crystal, symmetry, system, theory, result
ZnTe₀.₁₁₁Se₀.₈₈₉, No. 216, substitutionally disordered alloy, r2SCAN+rVV10, energy of mixing 8.0 meV atom⁻¹; ΔH_mix/[x(1 − x)] 0.161 eV per shared site; ρ_calc 5.40 g/cm3; excess volume relative to Vegard's law 0.0 %
NiMn₀.₂₅Rh₀.₇₅F₆, No. 148, substitutionally disordered alloy, r2SCAN+U, energy of mixing 0.6 meV atom⁻¹; ΔH_mix/[x(1 − x)] 0.026 eV per shared site; net spin magnetic moment per atom 0.44 Bohr magnetons per atom; ρ_calc 4.65 g/cm3; excess volume relative to Vegard's law 0.0 %
Sc0.625Y0.375AlO3, Pnma, random alloy, r²SCAN, energy of mixing 16.9 meV atom⁻¹; ΔH_mix/[x(1 − x)] 0.360 eV per shared site; ρ_calc 4.70 g/cm3; excess volume relative to Vegard's law 0.3 %
Zr₂NiP₁.₅As₀.₅, No. 194, substitutionally disordered alloy, r²SCAN, energy of mixing 3.1 meV atom⁻¹; ΔH_mix/[x(1 − x)] 0.041 eV per shared site; ρ_calc 6.58 g/cm3; excess volume relative to Vegard's law 0.0 %
Zn0.938Cr0.062O, P63mc, random alloy, r²SCAN, energy of mixing 13.0 meV atom⁻¹; ΔH_mix/[x(1 − x)] 0.442 eV per shared site; ρ_calc 5.64 g/cm3; excess volume relative to Vegard's law 0.9 %
GaSb₀.₇₅₆P₀.₂₄₄, No. 216, substitutionally disordered alloy, r2SCAN+rVV10, energy of mixing 37.6 meV atom⁻¹; ΔH_mix/[x(1 − x)] 0.407 eV per shared site; ρ_calc 5.37 g/cm3; excess volume relative to Vegard's law -0.2 %
SrZnAs0.233Sb0.767F, P4/nmm, random alloy, r²SCAN, energy of mixing 5.1 meV atom⁻¹; ΔH_mix/[x(1 − x)] 0.114 eV per shared site; ρ_calc 5.53 g/cm3; excess volume relative to Vegard's law 0.2 %
CuAl₀.₁₂₅Ga₀.₈₇₅Te₂, No. 122, substitutionally disordered alloy, r2SCAN+rVV10, energy of mixing 0.2 meV atom⁻¹; ΔH_mix/[x(1 − x)] 0.007 eV per shared site; ρ_calc 5.91 g/cm3; excess volume relative to Vegard's law 0.0 %
LaCu0.75Pt0.25Ge2, Cmcm, random alloy, r²SCAN, energy of mixing 3.9 meV atom⁻¹; ΔH_mix/[x(1 − x)] 0.084 eV per shared site; ρ_calc 7.75 g/cm3; excess volume relative to Vegard's law 0.0 %
Hf₀.₅Sc₀.₅Ge₂, No. 63, substitutionally disordered alloy, r²SCAN, energy of mixing -16.9 meV atom⁻¹; ΔH_mix/[x(1 − x)] -0.203 eV per shared site; ρ_calc 7.89 g/cm3; excess volume relative to Vegard's law -0.4 %
In₀.₃₇₈Al₀.₆₂₂Sb, No. 216, substitutionally disordered alloy, r2SCAN+rVV10, energy of mixing 6.1 meV atom⁻¹; ΔH_mix/[x(1 − x)] 0.052 eV per shared site; ρ_calc 4.86 g/cm3; excess volume relative to Vegard's law -0.3 %
Pd₀.₇₄₆Cu₀.₂₅₄, No. 225, substitutionally disordered alloy, r²SCAN, energy of mixing -46.3 meV atom⁻¹; ΔH_mix/[x(1 − x)] -0.244 eV per shared site; net spin magnetic moment per atom 0.00 Bohr magnetons per atom; ρ_calc 11.22 g/cm3; excess volume relative to Vegard's law 0.9 %
Ba₀.₁Ca₀.₉MoO₄, No. 88, substitutionally disordered alloy, r²SCAN, energy of mixing 9.8 meV atom⁻¹; ΔH_mix/[x(1 − x)] 0.653 eV per shared site; ρ_calc 4.36 g/cm3; excess volume relative to Vegard's law 0.1 %
Fe₀.₅Mo₀.₅, No. 229, substitutionally disordered alloy, r²SCAN, energy of mixing 152.2 meV atom⁻¹; ΔH_mix/[x(1 − x)] 0.609 eV per shared site; net spin magnetic moment per atom 1.19 Bohr magnetons per atom; ρ_calc 9.14 g/cm3; excess volume relative to Vegard's law 1.2 %
LuV0.25Mn0.75O3, Pnma, random alloy, r2SCAN+U, energy of mixing 3.3 meV atom⁻¹; ΔH_mix/[x(1 − x)] 0.088 eV per shared site; net spin magnetic moment per atom 0.70 Bohr magnetons per atom; ρ_calc 8.37 g/cm3; excess volume relative to Vegard's law -0.1 %
RuSi₀.₃₇₅Ge₀.₆₂₅, No. 198, substitutionally disordered alloy, r²SCAN, energy of mixing 10.9 meV atom⁻¹; ΔH_mix/[x(1 − x)] 0.093 eV per shared site; ρ_calc 9.43 g/cm3; excess volume relative to Vegard's law 0.1 %
Ti1.5V0.5AlC, P63/mmc, random alloy, r²SCAN, energy of mixing 4.0 meV atom⁻¹; ΔH_mix/[x(1 − x)] 0.042 eV per shared site; ρ_calc 4.26 g/cm3; excess volume relative to Vegard's law -0.3 %
Co₂Mn₀.₂₅Nb₀.₇₅Ga, No. 225, substitutionally disordered alloy, r²SCAN, energy of mixing 2.8 meV atom⁻¹; ΔH_mix/[x(1 − x)] 0.060 eV per shared site; net spin magnetic moment per atom 0.63 Bohr magnetons per atom; ρ_calc 8.90 g/cm3; excess volume relative to Vegard's law 0.4 %
La0.25Bi0.75VO4, I41/amd, random alloy, r²SCAN, energy of mixing 2.0 meV atom⁻¹; ΔH_mix/[x(1 − x)] 0.064 eV per shared site; ρ_calc 5.83 g/cm3; excess volume relative to Vegard's law 0.1 %
Ba₀.₇₆₂Ca₂.₂₃₈SnO, No. 221, substitutionally disordered alloy, r2SCAN+rVV10, energy of mixing 63.8 meV atom⁻¹; ΔH_mix/[x(1 − x)] 0.561 eV per shared site; ρ_calc 4.41 g/cm3; excess volume relative to Vegard's law 1.5 %
NiAl0.5Sc0.5, Pm-3m, random alloy, r²SCAN, energy of mixing 24.5 meV atom⁻¹; ΔH_mix/[x(1 − x)] 0.196 eV per shared site; ρ_calc 5.76 g/cm3; excess volume relative to Vegard's law 0.6 %
Nb0.5Zr0.5B2, P6/mmm, random alloy, r²SCAN, energy of mixing 3.7 meV atom⁻¹; ΔH_mix/[x(1 − x)] 0.044 eV per shared site; ρ_calc 6.47 g/cm3; excess volume relative to Vegard's law -0.2 %
NiTa1.5Sb0.5O6, P42/mnm, random alloy, r2SCAN+U, energy of mixing 5.1 meV atom⁻¹; ΔH_mix/[x(1 − x)] 0.122 eV per shared site; net spin magnetic moment per atom 0.00 Bohr magnetons per atom; ρ_calc 7.94 g/cm3; excess volume relative to Vegard's law 0.2 %
Y0.75Ca1.25Ru2O7, Fd-3m, random alloy, r²SCAN, energy of mixing -25.9 meV atom⁻¹; ΔH_mix/[x(1 − x)] -0.608 eV per shared site; net spin magnetic moment per atom 0.00 Bohr magnetons per atom; ρ_calc 5.43 g/cm3; excess volume relative to Vegard's law 0.0 %
Ga₁.₅Rh₀.₅O₃, No. 167, substitutionally disordered alloy, r²SCAN, energy of mixing 17.5 meV atom⁻¹; ΔH_mix/[x(1 − x)] 0.234 eV per shared site; ρ_calc 6.84 g/cm3; excess volume relative to Vegard's law 0.4 %
Ni₂Ge₀.₂₅Fe₀.₇₅O₄, No. 227, substitutionally disordered alloy, r2SCAN+U, energy of mixing 0.9 meV atom⁻¹; ΔH_mix/[x(1 − x)] 0.033 eV per shared site; net spin magnetic moment per atom 0.07 Bohr magnetons per atom; ρ_calc 5.70 g/cm3; excess volume relative to Vegard's law 0.1 %
GdV₀.₃₇₅Ga₀.₆₂₅O₃, No. 62, substitutionally disordered alloy, r2SCAN+U, energy of mixing 1.7 meV atom⁻¹; ΔH_mix/[x(1 − x)] 0.036 eV per shared site; net spin magnetic moment per atom 1.25 Bohr magnetons per atom; ρ_calc 7.85 g/cm3; excess volume relative to Vegard's law 0.0 %
HgS₀.₃₈₁Te₀.₆₁₉, No. 154, substitutionally disordered alloy, r2SCAN+rVV10, energy of mixing 26.4 meV atom⁻¹; ΔH_mix/[x(1 − x)] 0.224 eV per shared site; ρ_calc 8.50 g/cm3; excess volume relative to Vegard's law 1.7 %
CuRh2SSe3, Fd-3m, random alloy, r²SCAN, energy of mixing 7.1 meV atom⁻¹; ΔH_mix/[x(1 − x)] 0.066 eV per shared site; ρ_calc 6.79 g/cm3; excess volume relative to Vegard's law -0.1 %
Ni₀.₇₅Pd₀.₂₅Si, No. 62, substitutionally disordered alloy, r²SCAN, energy of mixing 25.7 meV atom⁻¹; ΔH_mix/[x(1 − x)] 0.275 eV per shared site; ρ_calc 6.47 g/cm3; excess volume relative to Vegard's law 0.6 %
CdTe₀.₄₈₆S₀.₅₁₄, No. 216, substitutionally disordered alloy, r2SCAN+rVV10, energy of mixing 26.2 meV atom⁻¹; ΔH_mix/[x(1 − x)] 0.210 eV per shared site; ρ_calc 5.41 g/cm3; excess volume relative to Vegard's law -0.6 %
Mo₀.₅Mn₀.₅B, No. 63, substitutionally disordered alloy, r²SCAN, energy of mixing 35.6 meV atom⁻¹; ΔH_mix/[x(1 − x)] 0.284 eV per shared site; net spin magnetic moment per atom 0.67 Bohr magnetons per atom; ρ_calc 7.46 g/cm3; excess volume relative to Vegard's law 3.4 %